Relaxed structures from a DFT study of an Al vacancy near the interface of pseudomorphic Al0.5Ga0.5N on GaN(0001)

They can include metastable forms and reference structures, such as a clean host or a free molecule. Learned potentials proposed many of the starting structures, and made any amorphous part.

A periodic cell (Al79Ga240N320, charge +4, net moment 1 μB), relaxed in HSE06:
639
Lattice="12.7344 11.0283 0 -12.7344 11.0283 0 0 0 25.6158" pbc="T T T"
N 0.001 1.838 0.728
N -4.781 4.596 0.686
N -1.592 4.596 0.731
N 1.587 4.592 0.682
N 4.768 4.593 0.727
N -6.375 7.355 0.685
N -3.186 7.355 0.729
N -0.005 7.351 0.686
N 3.181 7.353 0.731
N 6.36 7.35 0.685
N -11.145 10.115 0.729
N -7.968 10.113 0.682
N -4.78 10.112 0.729
N -1.599 10.109 0.682
N 1.59 10.111 0.726
N 4.769 10.108 0.683
N 7.957 10.11 0.731
N 11.137 10.11 0.688
N -9.561 12.864 0.681
N -6.376 12.867 0.726
N -3.193 12.865 0.682
N -0.003 12.868 0.725
N 3.178 12.866 0.681
N 6.366 12.869 0.729
N 9.547 12.865 0.687
N -4.785 15.621 0.685
N -1.595 15.625 0.727
N 1.585 15.624 0.682
N 4.773 15.627 0.727
N -3.187 18.381 0.73
N -0.006 18.381 0.687
N 3.18 18.385 0.731
Ga -3.193 3.675 1.342
Ga 3.172 3.673 1.346
Ga -4.785 6.432 1.341
Ga 1.582 6.431 1.342
Ga -6.377 9.189 1.342
Ga -0.009 9.19 1.339
Ga 6.356 9.188 1.341
Ga -7.971 11.946 1.347
Ga -1.601 11.945 1.337
Ga 4.766 11.945 1.339
Ga 11.133 11.946 1.346
Ga -3.193 14.701 1.339
Ga 3.175 14.701 1.338
Ga -4.786 17.459 1.341
Ga 1.582 17.457 1.343
Ga -0.01 20.216 1.346
Ga 0.002 3.68 1.358
Ga -1.591 6.438 1.355
Ga 4.776 6.436 1.355
Ga -9.55 9.195 1.359
Ga -3.182 9.195 1.353
Ga 3.184 9.195 1.353
Ga 9.55 9.193 1.356
Ga -11.142 11.952 1.364
Ga -4.776 11.952 1.354
Ga 1.593 11.951 1.35
Ga 7.959 11.951 1.355
Ga -6.369 14.707 1.356
Ga 0.001 14.707 1.351
Ga 6.368 14.708 1.354
Ga -1.592 17.463 1.355
Ga 4.777 17.464 1.355
N -3.186 3.675 3.299
N 0.002 3.675 3.313
N 3.179 3.672 3.305
N -4.779 6.432 3.298
N -1.592 6.434 3.307
N 1.588 6.429 3.301
N 4.775 6.431 3.309
N -9.552 9.194 3.312
N -6.374 9.191 3.3
N -3.184 9.191 3.305
N -0.003 9.189 3.297
N 3.184 9.191 3.305
N 6.364 9.189 3.298
N 9.552 9.192 3.308
N -11.141 11.949 3.316
N -7.966 11.948 3.305
N -4.779 11.95 3.307
N -1.596 11.946 3.295
N 1.592 11.948 3.303
N 4.773 11.946 3.296
N 7.961 11.949 3.307
N 11.142 11.948 3.304
N -6.37 14.704 3.31
N -3.188 14.704 3.296
N 0 14.706 3.303
N 3.18 14.703 3.295
N 6.368 14.705 3.306
N -4.779 17.461 3.298
N -1.592 17.463 3.306
N 1.588 17.461 3.298
N 4.775 17.463 3.306
N -0.002 20.219 3.303
Ga -0.002 1.837 3.942
Ga -4.776 4.595 3.936
Ga -1.596 4.595 3.934
Ga 1.592 4.596 3.943
Ga 4.771 4.595 3.938
Ga -6.368 7.351 3.934
Ga -3.186 7.352 3.932
Ga -0.001 7.354 3.935
Ga 3.181 7.353 3.931
Ga 6.367 7.354 3.935
Ga -11.146 10.11 3.941
Ga -7.959 10.111 3.942
Ga -4.777 10.108 3.93
Ga -1.592 10.11 3.933
Ga 1.59 10.11 3.93
Ga 4.775 10.111 3.935
Ga 7.956 10.109 3.933
Ga 11.141 10.11 3.938
Ga -9.552 12.868 3.948
Ga -6.371 12.865 3.937
Ga -3.183 12.867 3.932
Ga -0.002 12.865 3.928
Ga 3.183 12.866 3.933
Ga 6.365 12.865 3.932
Ga 9.549 12.868 3.938
Ga -4.775 15.625 3.933
Ga -1.593 15.622 3.93
Ga 1.592 15.622 3.933
Ga 4.773 15.621 3.931
Ga -3.186 18.38 3.933
Ga -0.001 18.38 3.936
Ga 3.181 18.378 3.932
N 0.004 1.835 5.909
N -4.773 4.593 5.895
N -1.591 4.594 5.895
N 1.596 4.593 5.909
N 4.771 4.593 5.905
N -6.365 7.35 5.892
N -3.182 7.35 5.892
N 0.001 7.352 5.894
N 3.183 7.353 5.892
N 6.369 7.353 5.894
N -11.143 10.112 5.907
N -7.958 10.113 5.906
N -4.773 10.107 5.89
N -1.59 10.109 5.891
N 1.593 10.109 5.889
N 4.777 10.11 5.893
N 7.961 10.11 5.894
N 11.143 10.109 5.897
N -9.55 12.866 5.916
N -6.37 12.864 5.903
N -3.182 12.866 5.89
N 0.001 12.865 5.888
N 3.186 12.865 5.891
N 6.369 12.865 5.892
N 9.553 12.866 5.897
N -4.774 15.624 5.893
N -1.591 15.623 5.889
N 1.593 15.622 5.891
N 4.777 15.621 5.89
N -3.183 18.381 5.893
N 0.001 18.38 5.894
N 3.185 18.378 5.891
Ga -3.183 3.675 6.525
Ga -0.003 3.678 6.523
Ga 3.184 3.675 6.538
Ga -4.772 6.43 6.519
Ga -1.591 6.433 6.522
Ga 1.593 6.439 6.52
Ga 4.776 6.439 6.518
Ga -9.55 9.183 6.518
Ga -6.36 9.185 6.516
Ga -3.18 9.188 6.518
Ga 0.002 9.192 6.518
Ga 3.184 9.194 6.519
Ga 6.369 9.193 6.52
Ga 9.55 9.19 6.523
Ga -11.141 11.947 6.538
Ga -7.958 11.948 6.534
Ga -4.769 11.944 6.515
Ga -1.588 11.947 6.516
Ga 1.593 11.947 6.518
Ga 4.777 11.948 6.52
Ga 7.959 11.947 6.523
Ga 11.14 11.945 6.523
Ga -6.362 14.707 6.517
Ga -3.18 14.704 6.517
Ga 0.001 14.702 6.517
Ga 3.185 14.702 6.519
Ga 6.368 14.702 6.52
Ga -4.773 17.463 6.519
Ga -1.592 17.459 6.519
Ga 1.592 17.457 6.518
Ga 4.778 17.456 6.518
Ga -0.004 20.215 6.522
N -3.177 3.672 8.49
N -0.001 3.677 8.491
N 3.186 3.669 8.528
N -4.769 6.428 8.481
N -1.588 6.43 8.488
N 1.595 6.437 8.484
N 4.779 6.44 8.483
N -9.547 9.18 8.484
N -6.357 9.183 8.478
N -3.178 9.187 8.482
N 0.004 9.191 8.479
N 3.187 9.192 8.483
N 6.372 9.194 8.482
N 9.555 9.191 8.489
N -11.133 11.949 8.532
N -7.961 11.95 8.524
N -4.767 11.943 8.48
N -1.586 11.946 8.477
N 1.596 11.947 8.48
N 4.781 11.948 8.481
N 7.965 11.947 8.489
N 11.145 11.945 8.488
N -6.359 14.708 8.483
N -3.18 14.703 8.479
N 0.003 14.702 8.48
N 3.188 14.702 8.479
N 6.372 14.701 8.484
N -4.771 17.464 8.482
N -1.591 17.458 8.482
N 1.594 17.456 8.479
N 4.781 17.455 8.481
N -0.003 20.214 8.486
Ga -0.015 1.843 9.105
Ga -4.772 4.591 9.107
Ga -1.595 4.597 9.117
Ga 1.579 4.609 9.101
Ga 4.794 4.609 9.096
Ga -6.359 7.342 9.101
Ga -3.181 7.35 9.108
Ga 0.001 7.359 9.105
Ga 3.186 7.36 9.107
Ga 6.376 7.36 9.104
Ga -11.143 10.085 9.098
Ga -7.948 10.086 9.088
Ga -4.767 10.104 9.104
Ga -1.586 10.111 9.103
Ga 1.594 10.112 9.107
Ga 4.78 10.113 9.106
Ga 7.961 10.11 9.113
Ga 11.143 10.109 9.113
Ga -9.545 12.866 9.134
Ga -6.343 12.872 9.093
Ga -3.171 12.867 9.1
Ga 0.006 12.864 9.106
Ga 3.189 12.865 9.105
Ga 6.37 12.863 9.112
Ga 9.553 12.865 9.116
Ga -4.762 15.629 9.102
Ga -1.587 15.619 9.106
Ga 1.597 15.617 9.104
Ga 4.778 15.614 9.107
Ga -3.18 18.381 9.109
Ga 0.002 18.37 9.102
Ga 3.187 18.363 9.103
N -0.016 1.843 11.081
N -4.765 4.588 11.072
N -1.587 4.591 11.091
N 1.574 4.615 11.074
N 4.799 4.615 11.069
N -6.356 7.338 11.066
N -3.181 7.347 11.075
N 0 7.361 11.07
N 3.186 7.355 11.077
N 6.382 7.363 11.069
N -11.144 10.073 11.071
N -7.941 10.077 11.056
N -4.77 10.104 11.073
N -1.586 10.112 11.066
N 1.594 10.109 11.073
N 4.784 10.112 11.069
N 7.966 10.111 11.08
N 11.151 10.117 11.085
N -6.334 12.873 11.065
N -3.167 12.869 11.065
N 0.006 12.863 11.071
N 3.193 12.864 11.067
N 6.374 12.861 11.078
N 9.563 12.864 11.087
N -4.763 15.629 11.068
N -1.588 15.617 11.072
N 1.6 15.617 11.067
N 4.78 15.612 11.072
N -3.178 18.382 11.077
N 0.005 18.366 11.067
N 3.188 18.362 11.07
N -9.54 12.866 11.275
Ga 3.187 3.781 11.642
Ga -11.219 11.889 11.637
Ga -7.859 11.888 11.633
Ga -3.185 3.672 11.711
Ga -0.003 3.678 11.71
Ga -4.767 6.42 11.702
Ga -1.587 6.438 11.694
Ga 1.585 6.462 11.703
Ga 4.792 6.465 11.689
Ga -9.536 9.161 11.676
Ga -6.343 9.161 11.696
Ga -3.169 9.187 11.689
Ga 0.002 9.2 11.702
Ga 3.191 9.203 11.692
Ga 6.372 9.2 11.704
Ga 9.554 9.19 11.699
Ga -4.738 11.941 11.685
Ga -1.579 11.946 11.7
Ga 1.602 11.95 11.692
Ga 4.779 11.947 11.705
Ga 7.965 11.948 11.703
Ga 11.135 11.945 11.728
Ga -6.344 14.715 11.684
Ga -3.175 14.703 11.7
Ga 0.008 14.7 11.691
Ga 3.187 14.696 11.703
Ga 6.375 14.699 11.694
Ga 1.593 17.445 11.7
Ga 4.786 17.445 11.688
Ga -4.768 17.466 11.702
Ga -1.589 17.452 11.691
Ga -0.017 20.187 11.697
Al -9.528 12.865 13.534
N -9.5 9.191 13.638
N 4.817 17.466 13.649
N -3.201 3.655 13.689
N 0.048 3.675 13.697
N 3.161 3.682 13.671
N -4.795 6.407 13.677
N -1.553 6.448 13.657
N 1.565 6.423 13.681
N 4.813 6.459 13.655
N -6.385 9.162 13.675
N -3.145 9.206 13.651
N -0.026 9.178 13.675
N 3.221 9.214 13.653
N 6.347 9.18 13.678
N 9.594 9.213 13.664
N -11.111 11.931 13.654
N -7.951 11.911 13.66
N -1.614 11.93 13.673
N 4.757 11.932 13.678
N 11.163 11.943 13.737
N -4.733 11.962 13.65
N 1.63 11.965 13.652
N 8.014 11.968 13.666
N -6.333 14.723 13.653
N -3.213 14.686 13.674
N 0.034 14.719 13.651
N 3.16 14.683 13.676
N 6.409 14.717 13.654
N -4.8 17.446 13.677
N 1.568 17.437 13.677
N -1.561 17.472 13.652
N -0.031 20.188 13.673
Al 1.593 4.615 14.239
Ga 4.798 4.614 14.235
Al -6.358 7.333 14.241
Al -0.004 7.366 14.247
Al 6.381 7.366 14.247
Ga -11.128 10.074 14.208
Al -7.947 10.085 14.218
Al -1.587 10.114 14.25
Ga -6.338 12.873 14.23
Al -3.167 12.868 14.244
Al -4.762 15.63 14.249
Al 0 18.358 14.245
Ga 0.066 1.83 14.294
Al -4.772 4.588 14.255
Ga -1.595 4.602 14.264
Ga -3.179 7.353 14.261
Ga 3.192 7.371 14.258
Ga -4.76 10.104 14.253
Ga 1.598 10.117 14.265
Al 4.783 10.116 14.254
Ga 7.969 10.114 14.27
Al 11.152 10.103 14.259
Ga 0.012 12.866 14.264
Al 3.191 12.863 14.253
Ga 6.38 12.865 14.268
Al 9.568 12.869 14.269
Ga -1.583 15.617 14.261
Al 1.596 15.61 14.251
Ga 4.785 15.608 14.262
Ga -3.174 18.381 14.263
Ga 3.198 18.352 14.252
N -6.393 7.31 16.146
N -0.049 7.355 16.15
N 6.354 7.352 16.147
N -11.113 9.785 16.134
N -7.985 10.065 16.135
N -3.202 12.854 16.144
N -4.8 4.568 16.157
N -1.569 4.624 16.231
N 1.546 4.621 16.151
N 4.817 4.634 16.212
N -3.163 7.376 16.225
N 3.219 7.382 16.227
N -4.749 10.129 16.224
N -1.629 10.099 16.15
N 1.621 10.129 16.227
N 4.751 10.096 16.154
N 7.999 10.132 16.233
N 11.119 10.091 16.171
N 3.158 12.843 16.153
N 9.557 12.849 16.174
N -6.323 12.89 16.209
N 0.034 12.881 16.226
N 6.41 12.879 16.229
N -4.813 15.604 16.151
N -1.567 15.627 16.224
N 1.562 15.593 16.152
N 4.813 15.619 16.226
N -0.042 18.322 16.151
N -3.151 18.395 16.229
N 3.232 18.353 16.223
N 0.152 1.853 16.404
Ga -3.2 3.676 16.814
Al -0.016 3.811 16.846
Ga -4.772 6.412 16.8
Al -1.602 6.465 16.796
Ga 1.561 6.535 16.806
Al 4.811 6.509 16.791
Al -9.487 9.109 16.798
Ga -6.318 9.119 16.796
Al -3.169 9.197 16.791
Ga -0.014 9.215 16.8
Al 3.194 9.219 16.794
Ga 6.364 9.206 16.801
Al 9.54 9.181 16.8
Al -4.706 11.947 16.787
Ga -1.585 11.947 16.797
Ga 4.771 11.947 16.799
Al 1.602 11.954 16.793
Al 7.964 11.95 16.799
Al -6.347 14.723 16.8
Ga -3.188 14.699 16.796
Al 0.005 14.699 16.791
Ga 3.178 14.687 16.796
Al 6.377 14.696 16.795
Al -1.603 17.436 16.79
Ga 1.584 17.427 16.79
Al 4.798 17.423 16.787
Ga -4.779 17.461 16.798
Ga -0.071 20.143 16.799
Ga 3.167 4.079 16.9
Ga -7.635 11.738 16.883
Ga 11.087 11.894 16.866
N 1.378 1.563 16.996
N 1.457 1.39 18.244
N 3.15 3.716 18.743
N -0.003 3.772 18.711
N -1.572 6.482 18.687
N 4.807 6.467 18.68
N -9.516 9.202 18.681
N -6.416 9.179 18.748
N -3.162 9.224 18.685
N 3.215 9.219 18.687
N 9.579 9.206 18.693
N -8.021 11.929 18.713
N -4.76 11.972 18.677
N 1.621 11.971 18.687
N 7.979 11.967 18.691
N -6.344 14.731 18.684
N 0.026 14.723 18.686
N 6.4 14.722 18.689
N -1.581 17.463 18.684
N 4.817 17.471 18.683
N -3.224 3.666 18.769
N -4.812 6.421 18.757
N 1.553 6.44 18.755
N -0.039 9.186 18.756
N 6.333 9.178 18.758
N -1.633 11.934 18.754
N 4.739 11.932 18.757
N 11.061 11.92 18.792
N -3.228 14.682 18.753
N 3.149 14.687 18.756
N -4.816 17.444 18.755
N 1.553 17.441 18.756
N -0.065 20.176 18.755
Al -9.521 12.937 19.25
Ga -0.164 1.945 19.348
Al -4.798 4.599 19.34
Al -6.373 7.342 19.338
Ga -3.191 7.378 19.34
Al -0.022 7.377 19.341
Ga 3.191 7.385 19.343
Al 6.365 7.366 19.337
Ga -4.768 10.118 19.339
Al -1.604 10.117 19.334
Ga 1.596 10.125 19.336
Al 4.766 10.115 19.335
Ga 7.955 10.117 19.341
Al -3.188 12.866 19.334
Ga 0.005 12.869 19.334
Al 3.172 12.862 19.332
Ga 6.36 12.871 19.339
Al -4.774 15.63 19.335
Ga -1.593 15.608 19.336
Al 1.58 15.602 19.332
Ga 4.783 15.607 19.338
Al -0.042 18.309 19.339
Ga 3.209 18.305 19.345
Ga -3.189 18.379 19.341
Al 1.546 4.65 19.373
Ga 4.826 4.649 19.367
Ga -1.64 4.66 19.361
Ga -11.154 9.748 19.431
Al -7.969 10.083 19.36
Al 11.1 10.095 19.367
Ga -6.327 12.905 19.357
Al 9.49 12.876 19.356
N -9.628 12.837 21.116
N -4.82 4.581 21.226
N 1.546 4.585 21.232
N -6.412 7.339 21.222
N -0.044 7.337 21.225
N 6.323 7.331 21.222
N -8.007 10.094 21.221
N -1.637 10.093 21.221
N 4.735 10.091 21.222
N 11.097 10.087 21.238
N -3.235 12.846 21.219
N 3.142 12.848 21.221
N 9.504 12.852 21.235
N -4.823 15.602 21.219
N 1.549 15.605 21.22
N -0.044 18.359 21.22
N 0.02 1.86 21.257
N -1.576 4.623 21.302
N 4.793 4.612 21.295
N -3.163 7.377 21.293
N 3.208 7.373 21.293
N -11.124 10.122 21.271
N -4.758 10.132 21.287
N 1.616 10.129 21.291
N 7.982 10.129 21.295
N -6.361 12.885 21.286
N 0.021 12.885 21.29
N 6.39 12.887 21.294
N -1.572 15.638 21.29
N 4.799 15.644 21.291
N -3.162 18.397 21.294
N 3.206 18.401 21.287
Al -11.156 11.959 21.848
Ga -3.212 3.679 21.884
Al -0.011 3.698 21.879
Ga 3.157 3.675 21.862
Ga -4.792 6.431 21.875
Al 4.773 6.449 21.881
Al -1.597 6.451 21.881
Ga 1.573 6.45 21.884
Al -9.53 9.181 21.894
Ga -6.374 9.183 21.879
Al -3.183 9.2 21.873
Ga -0.018 9.195 21.872
Al 3.183 9.203 21.872
Ga 6.346 9.188 21.873
Al 9.534 9.188 21.882
Ga -7.991 11.945 21.858
Ga -1.609 11.944 21.869
Ga 4.756 11.944 21.871
Ga 11.105 11.939 21.883
Al -4.776 11.95 21.875
Al 1.59 11.953 21.869
Al 7.948 11.951 21.88
Al -6.366 14.714 21.881
Ga -3.203 14.697 21.872
Al -0.002 14.704 21.87
Ga 3.167 14.696 21.87
Al 6.364 14.708 21.874
Ga 1.572 17.444 21.878
Ga -4.797 17.455 21.875
Al -1.603 17.455 21.876
Al 4.781 17.459 21.877
Ga -0.056 20.192 21.903
N -11.115 11.967 23.729
N 3.14 3.647 23.804
N -3.224 3.66 23.829
N 0.027 3.694 23.758
N -4.817 6.418 23.824
N 1.552 6.414 23.826
N -1.563 6.457 23.766
N 4.802 6.452 23.764
N -9.526 9.214 23.763
N -6.412 9.176 23.822
N -3.158 9.215 23.76
N -0.041 9.173 23.822
N 3.213 9.211 23.761
N 6.327 9.17 23.823
N 9.58 9.211 23.766
N -8.013 11.934 23.801
N -1.635 11.931 23.82
N 4.736 11.929 23.822
N 11.106 11.93 23.823
N -4.754 11.971 23.759
N 1.62 11.969 23.758
N 7.989 11.968 23.766
N -6.342 14.724 23.761
N -3.227 14.686 23.821
N 0.028 14.727 23.758
N 3.144 14.687 23.821
N 6.396 14.727 23.762
N -4.817 17.441 23.823
N 1.552 17.444 23.823
N -1.562 17.483 23.761
N 4.803 17.486 23.761
N -0.039 20.2 23.83
Ga -0.001 1.843 24.402
Al -4.789 4.596 24.409
Ga -1.596 4.603 24.404
Al 1.58 4.594 24.405
Ga 4.772 4.599 24.399
Al -6.378 7.352 24.409
Ga -3.186 7.36 24.401
Al -0.011 7.355 24.41
Ga 3.183 7.361 24.403
Al 6.357 7.351 24.409
Ga -11.144 10.117 24.405
Al -7.97 10.112 24.408
Ga -4.776 10.116 24.401
Al -1.602 10.111 24.404
Ga 1.591 10.116 24.396
Al 4.765 10.109 24.405
Ga 7.955 10.113 24.402
Al 11.126 10.108 24.416
Al -9.567 12.864 24.407
Ga -6.372 12.871 24.398
Al -3.195 12.866 24.405
Ga -0.001 12.87 24.395
Al 3.173 12.864 24.403
Ga 6.364 12.871 24.399
Al 9.537 12.867 24.411
Al -4.785 15.622 24.409
Ga -1.592 15.624 24.398
Al 1.582 15.618 24.405
Ga 4.774 15.625 24.398
Ga -3.186 18.382 24.402
Al -0.011 18.372 24.414
Ga 3.183 18.379 24.406
